With PBEsol, we obtain for GeLa2Pt (Amm2, orthorhombic) a ρ_el-ph (T = 300 K, lowest-resistivity direction) of 41.33 μΩ·cm, a ratio of the largest to the smallest principal resistivity of 3.18, a resistivity due to phonon scattering at 77 K, calculated with Ziman's formula of 13.39 μΩ·cm, a phonon-limited TCR at 300 K of 0.343 % per K, a Drude scattering time τ at 300 K of 10.5 fs and a DFT-PBEsol intraband plasma frequency of 2.71 eV.